DFT results

Task: estimate the DFT (r2SCAN) result for a (111)-oriented PrNiSi2 surface in Cmcm (spin-restricted).
Answer: work function 3.92 eV

Q: What does DFT (r2SCAN) give for DyPt8P2 in C2/m?
A: The volume is 16.2 Å³/atom.

Q: What does DFT (r2SCAN) give for La2Pt3Ge in Pmm2?
A: The magnetic moment is 0.00 μB/atom.

Task: estimate the r²SCAN+rVV10 result for a (10-1)-oriented KLi3Al4Se6 surface in C2/m.
Answer: surface energy 0.51 J/m2

Task: estimate the r²SCAN+D4 result for alpha-Zn3V2O8.
Answer: magnetic moment 0.00 μB/atom

Q: What does hybrid DFT (HSE06) give for Co16CrGe7O32 in P-43m?
A: The volume is 10.3 Å³/atom.

Q: What does hybrid DFT (HSE06) give for Mn16PtCr7O32 in P-1 (remark: the magnetic order is undecided)?
A: The largest atomic moment is 4.04 μB, the magnetisation is 0.08 T and the lead of parallel spins over the best other order is -43 meV per magnetic atom.

Q: What does TASK give for BaSrO2 in R-3m?
A: The theoretical band gap is 4.07 eV.

Task: estimate the DFT (r2SCAN) result for Sc3VO in P4/mmm.
Answer: elongation of the equilibrium shape 1.03, flatness of the equilibrium shape 1, mean surface energy of the equilibrium shape 1.406 J/m², formation energy of a 5 nm particle -1.024 eV per atom and sphericity of the equilibrium shape 0.95

Task: estimate the DFT (r2SCAN) result for CaYRh4 in F-43m.
Answer: formation energy -0.63 eV/atom

Task: estimate the DFT (r2SCAN) result for BaMo3Te3 in P6_3/m.
Answer: volume 26.5 Å³/atom

Task: estimate the hybrid DFT (HSE06) result for Sr24Nb15O60(SeO4) in R3m.
Answer: theoretical band gap 2.41 eV